C diffusion along the Σ17 (530)[001] symmetric tilt grain boundary in bcc Mo / RPBE (remark: the same calculation in r2SCAN missed its lab check) / energy of the substitutional C above the most stable state of C there 1.41 eV / energy of the interstitial C above the most stable state of C there 0.00 eV
C diffusion along the coincidence interface of Mo(110) with two sheets of graphene, matched at 16:22 surface cells, rotated by 6.2°, graphene strained by -0.1% and -2.6% / rev-vdW-DF2 (remark: the same calculation in r2SCAN missed its lab check; an idealized interface) / energy of the substitutional C above the most stable state of C there 1.18 eV
C diffusion along the Σ7 (0001) twist grain boundary in hcp Ru / RPBE (remark: the same calculation in r2SCAN missed its lab check) / energy of the substitutional C above the most stable state of C there 1.85 eV / energy of the interstitial C above the most stable state of C there 0.00 eV
C diffusion along the Σ9 (221)[1-10] symmetric tilt grain boundary in fcc Au / r²SCAN (remark: this method missed its lab check) / energy of the substitutional C above the most stable state of C there 0.23 eV / energy of the interstitial C above the most stable state of C there 0.00 eV